r²SCAN+rVV10 shifted to the HSE06 gap run on PdGa2Br4Cl4 (C2/m) finished: RI (long-wavelength limit) = 1.91, ε∞ = 3.65, real refractive index (589 nm) = 1.98, long-wavelength birefringence = 0.253, birefringence value (Δn) at λ = 589 nm = 0.311, Abbe number (νd) = 17